First-principles data

orthorhombic Ba₂MnS₅Sc (space group Cmc2₁), (010) facet, S-terminated, with S and Mn beneath, from the bulk band edges; r2SCAN+rVV10; CBM depth below vacuum: 5.0 eV
monoclinic Cu₂MgSe₃SiTe (space group Cm), Se vacancy, Wyckoff 2a (0.89, 0, 0.74), at the chemical potential limit that most favors the defect; r2SCAN with HSE06 band edges (remark: further charges may be stable); formation energy (charge +2, Fermi level at VBM): 1.46 eV; formation energy (charge +1, Fermi level at VBM): 2.17 eV; formation energy (charge 0, Fermi level at VBM): 2.09 eV
O₂Sn, vacancy-assisted diffusion of substitutional Y on Sn sites, rutile, charge state -5; RPA+ on HSE06's orbitals (remark: r2SCAN's barrier changed by -0.40 eV from the smaller supercell to the larger, so it may not be converged in the cell's size; The guest and the vacancy have formal charges of one sign, so they may repel, and be kept together only by the definition; r2SCAN's value in the smaller cell, where this and the later corrections are taken, differs from the larger cell's by 0.40 eV; this method missed its lab check); migration energy for three-dimensional diffusion: 2.50 eV
monoclinic AlCa₂MoO₆ (space group P2₁/c), (101̄) facet, terminated by 2 O, with O beneath; r2SCAN+U; average surface stress (f_xx + f_yy)/2 (positive in tension): 1.4 N/m
orthorhombic LaO₃Pt (space group Pbcm), (100) facet, LaO₂-terminated, with O beneath; r2SCAN; shift of the outer O atoms toward the vacuum, relative to the slab midplane: -0.09 Å; shift of the outer La atoms toward the vacuum, relative to the slab midplane: -0.24 Å
SrSeO4 (space group P21/c), Li on Sr's site; r2SCAN with HSE06 band edges; ZPL of the conduction-band-to-defect transition (initial charge state 0): 4.24 eV; d_FC (electron capture, initial charge state 0): 1.50 eV; mean phonon energy ħω for electron capture at q = 0: 58 meV; lower bound on the electron–phonon coupling strength (Huang–Rhys S) for electron capture at defect charge 0: 25.7; classical barrier for nonradiative electron capture in the 0 charge state: 1.25 eV; luminescence peak if a centre of charge 0 captures an electron radiatively: 2.74 eV
Y3Si5ON9 (space group Pbcm), (010) surface, ending in Y over 2 N (out of SiON2) and 2 Y, from the bulk band edges; HSE06; CBM depth below vacuum: 0.4 eV
BaTe2 (space group Pnma), (001) surface, ending in Ba over Te, from the bulk band edges; HSE06; CBM depth below vacuum: 3.2 eV
Mo3Co2N (space group P4132), dilute Fe solute; r2SCAN (remark: it replaces Co; with a chemical potential of 0.0 eV for the replaced atom); enthalpy of solution from the pure element: -0.09 eV
Ba₅FO₁₂V₃ apatite, H in an interstitial position, growth conditions most conducive to defect formation; r2SCAN with HSE06 band edges; formation energy (charge +1, Fermi level at VBM): -1.92 eV; formation energy (charge -1, Fermi level at VBM): 5.48 eV
monoclinic CdCl₈La₂ (space group C2/m); HSE06; computed band gap of the monolayer: 5.31 eV
hexagonal Nb₃Se₄ (space group P6₃/m), single palladium impurity atom; r2SCAN (remark: it replaces Se; with a chemical potential of -1.76 eV for the replaced atom); enthalpy of solution from the pure element: 0.67 eV
alpha-Ba₂F₈Zr, (001) facet, terminated by 2 F, with F beneath, from the bulk band edges; HSE06; CBM depth below vacuum: 1.6 eV
Ba2HfTiO6 (space group P4mm), Ti on Hf's site; r2SCAN with HSE06 band edges; relaxation energy E_rel (hole capture, initial charge -1): 0.50 eV; average vibrational quantum for hole capture by a center of charge -1: 69 meV; lower bound on the Huang–Rhys factor S for hole capture in charge state -1: 7.3; luminescence band width at 300 K for capture of a hole by the defect with charge -1: 0.47 eV
LaAg2Si2 (space group I4/mmm), (112) surface, ending in Si over LaAg2; r2SCAN; average surface stress (f_xx + f_yy)/2 (positive in tension): 0.8 N/m
tetragonal AsNdOZn (space group P4/nmm), (101) facet, As-terminated, with ZnO beneath, from the bulk band edges; r2SCAN (remark: 4f levels left out); CBM depth below vacuum: 3.6 eV